Calculated properties

formula & symmetry & method & result \\
\hline
MgAg6Ga8 & R-3 & DFT (r2SCAN) & Ag 4d partial density of states at the Fermi level per eV per Ag atom 0.048; Ga 4s partial density of states at the Fermi level per eV per Ga atom 0.096; Ga 4p partial density of states at the Fermi level per eV per Ga atom 0.30 \\
MnGe & P6$_{3}$/mmc & DFT (r2SCAN) & Mn 3d partial density of states at the Fermi level per eV per Mn atom 0.23; Ge 4s partial density of states at the Fermi level per eV per Ge atom 0.037; Ge 4p partial density of states at the Fermi level per eV per Ge atom 0.23 \\
La$_{3}$Zn$_{4}$Ga$_{2}$ & C2/m & DFT (r2SCAN) & La 5d partial density of states at the Fermi level per eV per La atom 1.04; La 4f partial density of states at the Fermi level per eV per La atom 0.082; Zn 3d partial density of states at the Fermi level per eV per Zn atom 0.011; Ga 4s partial density of states at the Fermi level per eV per Ga atom 0.012; Ga 4p partial density of states at the Fermi level per eV per Ga atom 0.41 \\
Y$_{3}$Pt$_{2}$ & R$\bar{3}$ & DFT (r2SCAN) & Y 4d partial density of states at the Fermi level per eV per Y atom 1.36; Pt 5d partial density of states at the Fermi level per eV per Pt atom 0.16 \\
Ti$_{4}$AgAu & P4/mmm & DFT (r2SCAN) & Ti 3d partial density of states at the Fermi level per eV per Ti atom 0.48; Ag 4d partial density of states at the Fermi level per eV per Ag atom 0.036; Au 5d partial density of states at the Fermi level per eV per Au atom 0.065 \\
FeCo$_{3}$Pt$_{4}$ & Pmma & DFT (r2SCAN) & Fe 3d partial density of states at the Fermi level per eV per Fe atom 0.24; Co 3d partial density of states at the Fermi level per eV per Co atom 0.50; Pt 5d partial density of states at the Fermi level per eV per Pt atom 0.27 \\
CaYPt2 & Pmn21 & DFT (r2SCAN) & Ca 3d partial density of states at the Fermi level per eV per Ca atom 0.23; Y 4d partial density of states at the Fermi level per eV per Y atom 0.42; Pt 5d partial density of states at the Fermi level per eV per Pt atom 0.091 \\
MgNi$_{3}$Rh$_{3}$P$_{4}$ & P$\bar{6}$m2 & DFT (r2SCAN) & Ni 3d partial density of states at the Fermi level per eV per Ni atom 0.42; Rh 4d partial density of states at the Fermi level per eV per Rh atom 0.45; P 3p partial density of states at the Fermi level per eV per P atom 0.33 \\